Relaxed structures from a DFT study of Ge on Si's site at the perfect screw dislocation in Si (Fd-3m)

They can include metastable forms and reference structures, such as a clean host or a free molecule. Learned potentials proposed many of the starting structures, and made any amorphous part.

The defect in the dipole's cell (GeSi575, charge -2), relaxed in r2SCAN:
576
Lattice="20.3435 -18.8596 1.9249 19.8426 18.8596 -1.9245 0 0 15.3992" pbc="T T T"
Si 28.891 9.815 -0.955
Si 13.285 8.967 -0.69
Si 26.656 9.073 -0.733
Si 13.278 6.611 -0.624
Si 15.505 9.772 -0.553
Si 24.415 13.009 -0.577
Si 17.762 5.877 -0.461
Si 24.437 5.927 -0.531
Si 19.98 6.683 -0.451
Si 19.974 9.039 -0.494
Si 22.196 9.845 -0.537
Si 15.507 12.13 -0.523
Si 22.191 12.203 -0.487
Si 17.725 12.933 -0.447
Si 17.789 3.523 -0.319
Si 17.705 15.288 -0.317
Si 19.916 16.105 -0.295
Si 15.733 0.365 -0.025
Si 39.063 0.387 0.008
Si 19.852 18.456 -0.045
Si 13.569 -0.453 0.052
Si 5.595 0.444 0.082
Si 28.759 0.555 0.307
Si 24.646 -3.506 0.397
Si 13.505 -2.812 0.364
Si 5.482 2.787 0.363
Si 34.527 3.476 0.392
Si 26.867 -2.697 0.54
Si 32.309 2.654 0.517
Si 11.319 -3.699 0.648
Si 7.715 3.509 0.613
Si 11.306 -6.019 0.722
Si 7.708 5.884 0.706
Si 29.145 -6.672 0.839
Si 30.014 6.67 0.85
Si 30.021 9.029 0.924
Si 9.055 -6.686 1.044
Si 9.925 9.016 0.971
Si 9.924 6.652 1.052
Si 31.362 -5.907 1.186
Si 27.761 6.008 1.175
Si 12.161 9.76 1.193
Si 25.546 9.849 1.239
Si 31.356 -3.534 1.28
Si 27.746 3.69 1.251
Si 14.408 5.846 1.346
Si 25.546 12.213 1.3
Si 6.766 -2.664 1.376
Si 12.202 2.68 1.351
Si 16.631 6.646 1.439
Si 23.322 6.708 1.405
Si 16.627 9.002 1.388
Si 23.319 9.065 1.372
Si 18.848 9.806 1.43
Si 14.384 12.911 1.391
Si 4.548 -3.488 1.498
Si 33.588 -2.805 1.526
Si 25.562 2.795 1.53
Si 14.423 3.488 1.494
Si 21.103 5.904 1.482
Si 18.842 12.161 1.472
Si 21.059 12.968 1.461
Si 10.284 -0.549 1.606
Si 18.913 2.736 1.638
Si 21.124 3.547 1.616
Si 21.033 15.322 1.602
Si 33.484 -0.461 1.812
Si 25.493 0.436 1.844
Si 23.33 -0.382 1.92
Si 2.199 0.418 1.907
Si 12.403 0.356 1.886
Si 18.987 0.386 1.906
Si 35.706 0.359 1.91
Si 16.781 -0.431 1.957
Si 6.673 -0.339 2.03
Si 19.155 -16.122 2.184
Si 21.365 -15.305 2.205
Si 21.279 -3.54 2.212
Si 16.833 -2.784 2.191
Si 21.345 -12.95 2.337
Si 19.088 -6.7 2.343
Si 14.621 -3.589 2.295
Si 23.489 -2.724 2.257
Si 35.653 2.703 2.268
Si 4.357 3.577 2.289
Si 16.881 -12.218 2.378
Si 23.563 -12.147 2.412
Si 16.874 -9.86 2.429
Si 23.564 -9.79 2.444
Si 19.096 -9.056 2.386
Si 14.632 -5.943 2.425
Si 21.307 -5.894 2.353
Si 14.658 -13.022 2.469
Si 25.79 -6.629 2.515
Si 10.155 -2.772 2.516
Si 12.413 -9.089 2.626
Si 25.785 -8.985 2.58
Si 12.417 -6.74 2.634
Si 28.04 -3.495 2.582
Si 31.154 3.484 2.56
Si 28.027 -5.863 2.703
Si 8.812 2.867 2.659
Si 31.151 5.848 2.701
Si 28.795 0.565 2.819
Si 8.707 0.56 2.934
Si 28.893 9.829 2.902
Si 7.935 -5.867 3.034
Si 11.058 5.85 3.045
Si 32.512 -6.75 3.108
Si 28.905 2.871 3.089
Si 26.662 9.075 3.145
Si 7.946 -3.498 3.155
Si 30.249 -2.773 3.223
Si 11.061 3.484 3.187
Si 13.283 6.635 3.232
Si 26.66 6.718 3.159
Si 13.279 8.997 3.166
Si 24.437 5.932 3.328
Si 15.506 9.78 3.298
Si 22.193 9.838 3.311
Si 15.502 12.136 3.328
Si 24.411 12.998 3.263
Si 34.717 -3.594 3.444
Si 17.756 5.869 3.387
Si 19.976 6.677 3.396
Si 19.972 9.033 3.353
Si 22.189 12.195 3.36
Si 17.721 12.94 3.404
Si 36.929 -2.786 3.548
Si 3.399 -2.718 3.48
Si 15.562 2.699 3.476
Si 17.778 3.513 3.526
Si 24.452 3.578 3.455
Si 17.698 15.296 3.537
Si 22.241 2.768 3.562
Si 19.91 16.108 3.56
Si 26.762 -0.34 3.716
Si 3.242 -0.378 3.823
Si 36.879 -0.433 3.784
Si 15.606 0.357 3.832
Si 22.287 0.417 3.834
Si 39.085 0.385 3.835
Si 19.835 18.457 3.83
Si 13.38 -0.459 3.933
Si 20.098 -0.402 3.861
Si 5.407 0.439 3.901
Si 32.499 0.356 3.854
Si 22.491 -16.093 4.105
Si 18.028 -15.345 4.142
Si 17.953 -3.569 4.13
Si 20.163 -2.754 4.108
Si 30.379 -0.55 4.133
Si 24.637 -3.489 4.243
Si 13.492 -2.803 4.213
Si 5.468 2.797 4.214
Si 18.004 -12.988 4.282
Si 24.685 -12.93 4.339
Si 20.225 -12.18 4.272
Si 20.22 -9.822 4.313
Si 15.755 -6.726 4.338
Si 22.438 -6.659 4.302
Si 17.973 -5.924 4.262
Si 34.517 3.488 4.254
Si 13.537 -12.24 4.439
Si 15.756 -9.083 4.37
Si 22.442 -9.017 4.354
Si 24.661 -5.851 4.397
Si 26.856 -2.667 4.362
Si 32.296 2.68 4.395
Si 26.908 -12.15 4.51
Si 13.537 -9.887 4.506
Si 26.911 -9.795 4.521
Si 11.259 -3.525 4.463
Si 7.654 3.683 4.498
Si 11.266 -5.9 4.558
Si 7.668 6.003 4.571
Si 29.149 -6.685 4.692
Si 30.019 6.653 4.692
Si 29.14 -9.044 4.767
Si 9.93 9.026 4.822
Si 30.019 9.016 4.767
Si 9.05 -6.668 4.902
Si 9.921 6.667 4.897
Si 31.401 -6.021 5.018
Si 27.802 5.888 5.037
Si 31.416 -3.7 5.09
Si 27.808 3.514 5.132
Si 12.159 9.777 5.068
Si 25.532 9.872 5.088
Si 6.775 -2.696 5.196
Si 12.212 2.65 5.229
Si 14.408 5.833 5.194
Si 16.628 9 5.236
Si 23.313 9.066 5.223
Si 25.532 12.225 5.153
Si 14.386 12.912 5.249
Si 4.553 -3.504 5.336
Si 14.431 3.471 5.349
Si 21.095 5.907 5.331
Si 16.631 6.641 5.289
Si 23.313 6.71 5.256
Si 18.85 9.805 5.278
Si 18.847 12.163 5.318
Si 21.067 12.971 5.309
Si 33.603 -2.814 5.374
Si 25.577 2.787 5.38
Si 21.043 15.328 5.447
Si 8.691 0.533 5.455
Si 18.904 2.737 5.484
Si 21.115 3.552 5.463
Si 33.664 -0.456 5.687
Si 6.572 -0.372 5.735
Si 18.966 0.385 5.733
Si 25.683 0.443 5.661
Si 16.776 -0.434 5.761
Si 23.459 -0.374 5.761
Si 2.198 0.416 5.806
Si 35.829 0.361 5.765
Si 12.302 0.324 5.88
Si 19.162 -16.125 6.029
Si 16.826 -2.784 6.031
Si 21.374 -15.313 6.052
Si 14.616 -3.594 6.139
Si 21.29 -3.53 6.066
Si 23.506 -2.717 6.116
Si 35.672 2.701 6.11
Si 4.354 3.576 6.145
Si 21.35 -12.957 6.185
Si 16.881 -12.212 6.231
Si 19.098 -9.05 6.238
Si 19.093 -6.694 6.196
Si 21.313 -5.886 6.205
Si 14.659 -13.015 6.329
Si 23.569 -12.154 6.262
Si 16.876 -9.854 6.281
Si 23.564 -9.798 6.293
Si 14.631 -5.948 6.266
Si 12.406 -9.088 6.449
Si 25.792 -9.016 6.424
Si 12.408 -6.731 6.436
Si 25.787 -6.654 6.359
Si 28.009 -3.502 6.402
Si 8.819 2.755 6.365
Si 31.124 3.481 6.437
Si 28.012 -5.869 6.545
Si 10.163 -2.881 6.508
Si 31.134 5.85 6.559
Si 30.363 -0.578 6.655
Si 28.891 9.815 6.745
Si 10.267 -0.574 6.784
Si 7.919 -5.863 6.893
Si 30.258 -2.885 6.93
Si 11.042 5.845 6.887
Si 32.506 -6.728 7.003
Si 7.915 -3.498 7.033
Si 11.028 3.478 7.008
Si 26.652 6.725 6.961
Si 13.286 8.965 7.009
Si 26.656 9.074 6.967
Si 28.914 2.758 7.076
Si 13.279 6.61 7.075
Si 15.505 9.772 7.147
Si 24.415 13.009 7.124
Si 17.762 5.877 7.239
Si 24.437 5.927 7.169
Si 19.981 6.683 7.25
Si 19.974 9.04 7.206
Si 22.196 9.845 7.164
Si 15.507 12.13 7.177
Si 22.191 12.203 7.213
Si 34.715 -3.594 7.299
Si 3.418 -2.72 7.322
Si 15.579 2.707 7.335
Si 24.448 3.572 7.299
Si 17.726 12.933 7.252
Si 36.925 -2.784 7.408
Si 22.236 2.767 7.403
Si 17.789 3.523 7.381
Si 17.706 15.288 7.383
Si 19.917 16.105 7.405
Si 32.398 0.322 7.559
Si 22.286 0.414 7.637
Si 3.372 -0.376 7.68
Si 20.08 -0.403 7.687
Si 26.663 -0.374 7.704
Si 36.876 -0.434 7.679
Si 15.733 0.365 7.675
Si 39.064 0.386 7.707
Si 19.854 18.456 7.654
Si 13.569 -0.453 7.752
Si 5.596 0.443 7.782
Si 22.486 -16.091 7.966
Si 18.038 -15.339 7.987
Si 17.944 -3.565 7.977
Si 20.156 -2.753 7.954
Si 28.782 0.533 7.977
Si 18.011 -12.985 8.129
Si 20.229 -12.179 8.117
Si 17.966 -5.921 8.111
Si 24.646 -3.506 8.096
Si 13.506 -2.811 8.064
Si 5.482 2.787 8.062
Si 34.523 3.471 8.091
Si 24.687 -12.929 8.199
Si 20.222 -9.824 8.16
Si 15.751 -9.081 8.22
Si 22.443 -9.02 8.202
Si 15.747 -6.724 8.188
Si 22.438 -6.664 8.152
Si 24.661 -5.865 8.244
Si 26.867 -2.699 8.238
Si 32.305 2.646 8.215
Si 13.523 -12.229 8.292
Si 11.319 -3.699 8.348
Si 7.715 3.508 8.312
Si 26.903 -12.131 8.407
Si 13.523 -9.865 8.353
Si 26.909 -9.78 8.398
Si 11.306 -6.019 8.421
Si 7.709 5.883 8.405
Si 29.146 -6.671 8.538
Si 30.015 6.67 8.549
Si 29.145 -9.036 8.619
Si 30.021 9.028 8.623
Si 9.055 -6.686 8.744
Si 9.925 9.016 8.67
Si 9.924 6.652 8.751
Si 31.363 -5.906 8.882
Si 27.75 3.683 8.946
Si 27.763 6.002 8.872
Si 12.162 9.759 8.89
Si 25.547 9.849 8.94
Si 31.359 -3.532 8.972
Si 14.408 5.846 9.046
Si 25.546 12.213 9
Si 6.766 -2.664 9.076
Si 12.202 2.68 9.051
Si 16.631 6.646 9.139
Si 23.322 6.708 9.104
Si 16.627 9.002 9.088
Si 23.319 9.064 9.072
Si 18.848 9.806 9.13
Si 14.383 12.912 9.09
Si 4.548 -3.488 9.198
Si 33.59 -2.805 9.225
Si 25.564 2.794 9.229
Si 14.423 3.488 9.194
Si 21.103 5.904 9.181
Si 18.842 12.162 9.172
Si 21.059 12.968 9.161
Si 10.284 -0.549 9.306
Si 18.913 2.736 9.338
Si 21.125 3.547 9.315
Si 21.033 15.322 9.301
Si 33.483 -0.46 9.503
Si 25.501 0.435 9.541
Si 23.336 -0.383 9.618
Si 2.2 0.418 9.607
Si 12.403 0.356 9.586
Si 18.987 0.386 9.607
Si 35.706 0.359 9.605
Si 16.781 -0.431 9.657
Si 6.673 -0.339 9.73
Si 19.155 -16.122 9.883
Si 21.366 -15.305 9.905
Si 21.28 -3.54 9.912
Si 16.833 -2.784 9.891
Si 21.345 -12.95 10.037
Si 19.088 -6.701 10.043
Si 14.621 -3.589 9.995
Si 23.491 -2.725 9.957
Si 35.653 2.703 9.967
Si 4.357 3.576 9.988
Si 16.879 -12.22 10.077
Si 23.563 -12.147 10.112
Si 16.873 -9.862 10.128
Si 23.564 -9.79 10.143
Si 19.095 -9.057 10.085
Si 14.632 -5.944 10.124
Si 21.307 -5.894 10.052
Si 14.655 -13.025 10.168
Si 25.791 -6.63 10.214
Si 10.155 -2.772 10.216
Si 12.413 -9.089 10.326
Si 25.785 -8.985 10.279
Si 12.417 -6.741 10.333
Si 28.041 -3.498 10.279
Si 31.154 3.481 10.258
Si 28.028 -5.866 10.402
Si 8.812 2.867 10.358
Si 31.151 5.846 10.4
Si 28.8 0.558 10.494
Si 8.708 0.56 10.634
Si 28.893 9.828 10.601
Si 7.935 -5.867 10.734
Si 11.058 5.85 10.744
Si 32.512 -6.751 10.804
Si 28.907 2.863 10.785
Si 26.663 9.072 10.844
Si 7.946 -3.498 10.855
Si 30.253 -2.781 10.915
Si 11.061 3.484 10.887
Si 13.283 6.636 10.931
Si 26.662 6.714 10.857
Si 13.278 8.998 10.866
Si 24.438 5.931 11.027
Si 15.505 9.781 10.997
Si 22.193 9.838 11.011
Si 15.501 12.137 11.027
Si 24.411 12.998 10.963
Si 34.716 -3.592 11.144
Si 17.756 5.869 11.087
Si 19.976 6.677 11.096
Si 19.971 9.033 11.053
Si 22.189 12.195 11.06
Si 17.72 12.94 11.104
Si 36.929 -2.786 11.247
Si 3.399 -2.718 11.18
Si 15.562 2.699 11.176
Si 17.778 3.513 11.226
Si 24.453 3.577 11.153
Si 17.698 15.296 11.237
Si 22.243 2.767 11.261
Si 19.909 16.108 11.26
Si 26.77 -0.343 11.412
Si 3.242 -0.378 11.523
Si 36.88 -0.432 11.479
Si 15.606 0.357 11.532
Si 22.291 0.417 11.532
Si 32.508 0.358 11.547
Si 39.085 0.385 11.532
Si 19.833 18.458 11.529
Si 13.38 -0.459 11.633
Si 20.101 -0.403 11.56
Si 5.407 0.439 11.601
Si 22.491 -16.093 11.804
Si 18.028 -15.345 11.842
Si 17.953 -3.569 11.83
Si 20.164 -2.754 11.808
Si 30.391 -0.554 11.79
Si 24.639 -3.49 11.942
Si 13.492 -2.803 11.913
Si 5.468 2.797 11.914
Si 18.004 -12.989 11.981
Si 24.685 -12.93 12.039
Si 20.224 -12.18 11.971
Si 20.219 -9.823 12.012
Si 15.756 -6.727 12.037
Si 22.438 -6.659 12.002
Si 17.974 -5.924 11.961
Si 34.517 3.488 11.953
Si 13.537 -12.241 12.139
Si 15.756 -9.083 12.069
Si 22.442 -9.018 12.053
Si 24.661 -5.853 12.096
Si 26.859 -2.67 12.06
Si 32.296 2.68 12.094
Si 26.908 -12.151 12.209
Si 13.537 -9.888 12.205
Si 26.911 -9.796 12.22
Si 11.259 -3.526 12.163
Si 7.654 3.683 12.198
Si 11.266 -5.901 12.258
Si 7.668 6.003 12.271
Si 29.148 -6.687 12.392
Si 30.019 6.651 12.391
Si 29.14 -9.045 12.466
Si 9.929 9.026 12.522
Si 30.019 9.014 12.467
Si 9.05 -6.669 12.602
Si 9.921 6.667 12.597
Si 31.402 -6.025 12.714
Si 27.803 5.884 12.735
Si 31.418 -3.706 12.786
Si 27.809 3.509 12.83
Si 12.159 9.778 12.768
Si 25.532 9.871 12.787
Si 6.775 -2.696 12.896
Si 12.212 2.65 12.929
Si 14.408 5.834 12.894
Si 16.627 9 12.936
Si 23.313 9.066 12.922
Si 25.533 12.224 12.853
Si 14.385 12.913 12.949
Si 4.554 -3.504 13.036
Si 14.431 3.471 13.048
Si 21.096 5.907 13.03
Si 16.63 6.641 12.989
Si 23.314 6.709 12.955
Si 18.85 9.805 12.978
Si 18.846 12.163 13.018
Si 21.066 12.972 13.008
Si 33.601 -2.812 13.075
Si 25.577 2.786 13.079
Si 21.043 15.328 13.147
Si 8.691 0.533 13.155
Si 18.905 2.737 13.184
Si 21.116 3.552 13.162
Si 33.671 -0.452 13.385
Si 6.571 -0.372 13.435
Si 18.967 0.385 13.432
Si 25.688 0.442 13.358
Si 16.777 -0.434 13.46
Si 23.462 -0.375 13.46
Si 2.196 0.416 13.506
Si 35.835 0.362 13.461
Si 12.302 0.324 13.58
Si 19.162 -16.125 13.728
Si 16.826 -2.785 13.731
Si 21.374 -15.314 13.751
Si 14.616 -3.594 13.839
Si 21.291 -3.53 13.766
Si 23.508 -2.717 13.815
Si 35.673 2.702 13.809
Si 4.354 3.575 13.845
Si 21.35 -12.958 13.885
Si 16.881 -12.212 13.93
Si 19.098 -9.05 13.937
Si 19.093 -6.694 13.896
Si 21.313 -5.886 13.904
Si 14.659 -13.015 14.028
Si 23.569 -12.155 13.961
Si 16.876 -9.854 13.98
Si 23.562 -9.8 13.992
Si 14.631 -5.949 13.965
Si 12.406 -9.089 14.148
Si 25.79 -9.02 14.123
Si 12.408 -6.731 14.136
Si 25.783 -6.659 14.059
Si 28.002 -3.513 14.104
Si 8.819 2.755 14.065
Si 31.123 3.48 14.138
Si 28.006 -5.877 14.245
Si 10.163 -2.881 14.208
Si 31.134 5.849 14.259
Ge 30.353 -0.578 14.352
Si 10.267 -0.575 14.484
Si 7.919 -5.863 14.592
Si 30.252 -2.924 14.631
Si 11.041 5.846 14.586
Si 32.505 -6.727 14.703
Si 7.915 -3.498 14.733
Si 11.028 3.478 14.708
Si 26.652 6.724 14.66
Si 28.909 2.766 14.783
Si 34.714 -3.593 14.999
Si 3.418 -2.72 15.021
Si 15.579 2.707 15.034
Si 24.448 3.572 14.998
Si 36.924 -2.784 15.108
Si 22.236 2.766 15.102
Si 32.428 0.336 15.264
Si 22.287 0.413 15.335
Si 3.371 -0.376 15.38
Si 20.08 -0.403 15.386
Si 26.656 -0.372 15.408
Si 36.874 -0.434 15.379
Si 22.486 -16.091 15.665
Si 18.039 -15.338 15.686
Si 17.944 -3.565 15.677
Si 20.156 -2.753 15.653
Si 18.011 -12.984 15.829
Si 20.229 -12.178 15.817
Si 17.966 -5.921 15.81
Si 24.686 -12.929 15.898
Si 20.222 -9.823 15.86
Si 15.751 -9.081 15.92
Si 22.443 -9.02 15.902
Si 15.747 -6.724 15.888
Si 22.437 -6.663 15.852
Si 24.66 -5.864 15.943
Si 13.523 -12.23 15.992
Si 26.903 -12.132 16.107
Si 13.523 -9.865 16.053
Si 26.908 -9.781 16.098
Si 29.144 -9.036 16.319
